crystal, case, functional, remark, result
amorphous In-Ga oxide (In:Ga = 2:1), "Ga atom (bonded to 4 O; 3.88 Å from the defect) at interstitial H (charge -1; as H on metal; nearest metals Ga at 1.6 Å, In at 2.3 Å, In at 2.9 Å, In at 3.5 Å and In at 3.6 Å)", r2SCAN meta-GGA, "such values missed their lab check; a learned potential made the glass; usually not the lowest form at this charge; includes a lasting rearrangement of the glass; the sign means little, as η is near 1", ⁷¹Ga quadrupole coupling constant (C_Q) -32.9 MHz; quadrupolar asymmetry parameter η_Q 0.96
amorphous In-Ga oxide (In:Ga = 1:1), "Ga atom (bonded to 4 O and 1 H; to 5 O without the defect; 2.07 Å from the defect) at an O vacancy holding one H (charge +1; as H on metal; the missing O was bonded to 2 In and 2 Ga; nearest metals Ga at 2.1 Å, In at 2.2 Å, Ga at 2.4 Å, In at 2.9 Å and In at 3.4 Å)", r2SCAN meta-GGA, such values missed their lab check; a learned potential made the glass; the structure isn't a minimum in HSE06, ⁷¹Ga quadrupole coupling constant (C_Q) 17.4 MHz; quadrupolar asymmetry parameter η_Q 0.38
non-crystalline Ga2O3, "Ga atom (bonded to 4 O at 1.81 to 1.87 Å), defect-free, quenched sample 7", LAK on r2SCAN geometries, such values missed their lab check; a learned potential made the glass, ⁷¹Ga quadrupole coupling constant (C_Q) 9.7 MHz
a-InGaZnO (In:Ga:Zn = 1:4:1), "Ga atom (bonded to 6 O; 3.73 Å from the defect) at an O vacancy (charge 0; the missing O was bonded to 1 In, 2 Ga and 1 Zn; nearest metals Ga at 1.5 Å, Zn at 1.8 Å, In at 2.3 Å, Ga at 2.8 Å and Zn at 3.1 Å)", LAK on r2SCAN geometries, such values missed their lab check; a learned potential made the glass, ⁷¹Ga quadrupole coupling constant (C_Q) 23.2 MHz
amorphous In-Ga-Zn oxide (In:Ga:Zn = 2:3:1), "Ga atom (bonded to 4 O; to 5 O without the defect; 2.49 Å from the defect) at interstitial H (charge +1; as a hydroxyl; nearest metals Ga at 2.3 Å, Ga at 2.5 Å, Ga at 2.5 Å, Ga at 2.9 Å and Zn at 3.0 Å)", HSE06 on r2SCAN geometries, such values missed their lab check; a learned potential made the glass; includes a lasting rearrangement of the glass, ⁷¹Ga quadrupole coupling constant (C_Q) 14.1 MHz
Ga-Zn-O in the amorphous phase (Ga:Zn at. ratio 5:1), "Ga atom (bonded to 4 O at 1.82 to 1.88 Å) (the lower in coupling of 2 such), defect-free, quenched sample 3", r2SCAN with semicore states, such values missed their lab check; a learned potential made the glass, ⁷¹Ga quadrupole coupling constant (C_Q) -22.7 MHz
a-InGaZnO (In:Ga:Zn = 2:1:3), "Ga atom (bonded to 6 O; to 5 O without the defect; 2.56 Å from the defect) at interstitial H (charge +1; as a hydroxyl; nearest metals Zn at 2.3 Å, Ga at 2.5 Å, Ga at 2.6 Å, In at 2.6 Å and In at 2.9 Å)", HSE06 on r2SCAN geometries, "such values missed their lab check; a learned potential made the glass; the sign means little, as η is near 1", ⁷¹Ga quadrupole coupling constant (C_Q) -16.3 MHz
a-InGaZnO (In:Ga:Zn = 1:3:6), "Ga atom (bonded to 4 O; 2.96 Å from the defect) at an O vacancy (charge +2; the missing O was bonded to 1 Ga and 3 Zn; nearest metals Zn at 2.0 Å, Zn at 2.5 Å, Zn at 2.8 Å, Zn at 2.8 Å and Ga at 3.0 Å)", LAK on r2SCAN geometries, such values missed their lab check; a learned potential made the glass; includes a lasting rearrangement of the glass, ⁷¹Ga quadrupole coupling constant (C_Q) -13.5 MHz
non-crystalline InGaZnO4, "Ga atom (bonded to 4 O; 3.67 Å from the defect) at interstitial H (charge +1; as a hydroxyl; nearest metals In at 2.5 Å, Zn at 2.5 Å, Zn at 2.5 Å, Ga at 2.8 Å and Zn at 3.1 Å)", HSE06 on r2SCAN geometries, such values missed their lab check; a learned potential made the glass, ⁷¹Ga quadrupole coupling constant (C_Q) 27.0 MHz
a-InGaZnO (In:Ga:Zn = 3:2:1), "Ga atom (bonded to 4 O; 3.44 Å from the defect) at interstitial H (charge -1; as H on metal; nearest metals Zn at 1.8 Å, In at 1.8 Å, In at 2.7 Å, Zn at 3.3 Å and Zn at 3.3 Å)", r2SCAN meta-GGA, such values missed their lab check; a learned potential made the glass; usually not the lowest form at this charge, ⁷¹Ga quadrupole coupling constant (C_Q) 22.1 MHz; quadrupolar asymmetry parameter η_Q 0.45
In-Ga-O in the amorphous phase (In:Ga at. ratio 1:2), "Ga atom (bonded to 5 O; 2.79 Å from the defect) at an O vacancy (charge +2; the missing O was bonded to 1 In and 2 Ga; nearest metals In at 2.4 Å, Ga at 2.5 Å, Ga at 2.6 Å, Ga at 2.8 Å and Ga at 3.2 Å)", r2SCAN meta-GGA, such values missed their lab check; a learned potential made the glass; includes a lasting rearrangement of the glass, ⁷¹Ga quadrupole coupling constant (C_Q) -20.5 MHz; quadrupolar asymmetry parameter η_Q 0.79
a-InGaZnO (In:Ga:Zn = 1:2:1), "Ga atom (neighbours O at 1.88, 1.88, 1.95, 2.02 and 2.08 Å; nearest metal Ga at 2.78 Å; 3.63 Å from the defect) at an O vacancy (charge +2; the missing O was bonded to 1 In and 3 Ga; nearest metals In at 2.0 Å, Ga at 2.3 Å, Ga at 2.3 Å, Ga at 2.6 Å and Ga at 3.4 Å)", HSE06 on r2SCAN geometries, such values missed their lab check; a learned potential made the glass; includes a lasting rearrangement of the glass, ⁷¹Ga quadrupole coupling constant (C_Q) -16.6 MHz; quadrupolar asymmetry parameter η_Q 0.77
Ga-Zn-O in the amorphous phase (Ga:Zn at. ratio 1:1), "Ga atom (bonded to 4 O at 1.81 to 1.88 Å) (the lower in coupling of 2 such), defect-free, quenched sample 5", LAK on r2SCAN geometries, such values missed their lab check; a learned potential made the glass, ⁷¹Ga quadrupole coupling constant (C_Q) -9.4 MHz
amorphous In-Ga oxide (In:Ga = 1:5), "Ga atom (bonded to 4 O; 3.14 Å from the defect) at an O vacancy with one H 4.1 Å away (charge +1; as H on metal; the missing O was bonded to 3 Ga; the metals nearest to the vacant site are Ga at 2.2 Å, Ga at 2.6 Å, Ga at 2.9 Å, Ga at 3.1 Å and Ga at 3.1 Å)", r2SCAN meta-GGA, such values missed their lab check; a learned potential made the glass, ⁷¹Ga quadrupole coupling constant (C_Q) 19.0 MHz; quadrupolar asymmetry parameter η_Q 0.35
In-Ga-O in the amorphous phase (In:Ga at. ratio 3:1), "Ga atom (bonded to 6 O; to 5 O without the defect; 2.66 Å from the defect) at interstitial H (charge -1; as a hydroxyl; nearest metals Ga at 2.7 Å, Ga at 2.7 Å, In at 2.8 Å, In at 2.8 Å and Ga at 3.2 Å)", HSE06 on r2SCAN geometries, "such values missed their lab check; a learned potential made the glass; metals trap two of the electrons, and in HSE06 such forms are almost never as stable as charge +1; includes a lasting rearrangement of the glass", ⁷¹Ga quadrupole coupling constant (C_Q) -23.2 MHz
Ga-Zn-O in the amorphous phase (Ga:Zn at. ratio 2:1), "Ga atom (bonded to 4 O; 3.20 Å from the defect) at an O vacancy with two H 3.4 and 5.8 Å away (charge +2; as one H on metal and a hydroxyl; the missing O was bonded to 2 Ga and 1 Zn; the metals nearest to the vacant site are Ga at 1.7 Å, Ga at 2.0 Å, Zn at 2.2 Å, Ga at 3.3 Å and Zn at 3.4 Å)", r2SCAN meta-GGA, such values missed their lab check; a learned potential made the glass; includes a lasting rearrangement of the glass, ⁷¹Ga quadrupole coupling constant (C_Q) 8.6 MHz; quadrupolar asymmetry parameter η_Q 0.85
amorphous Ga-Zn oxide (Ga:Zn = 1:5), "Ga atom (bonded to 4 O; 3.08 Å from the defect) at an O vacancy (charge +2; the missing O was bonded to 1 Ga and 3 Zn; nearest metals Zn at 2.2 Å, Zn at 2.4 Å, Zn at 2.8 Å, Ga at 2.9 Å and Ga at 3.1 Å)", r2SCAN meta-GGA, such values missed their lab check; a learned potential made the glass; includes a lasting rearrangement of the glass, ⁷¹Ga quadrupole coupling constant (C_Q) 22.6 MHz; quadrupolar asymmetry parameter η_Q 0.07
amorphous In-Ga-Zn oxide (In:Ga:Zn = 1:3:2), "Ga atom (bonded to 4 O at 1.83 to 1.85 Å) (the lower in coupling of 2 such), defect-free, quenched sample 8", LAK on r2SCAN geometries, such values missed their lab check; a learned potential made the glass, ⁷¹Ga quadrupole coupling constant (C_Q) 11.3 MHz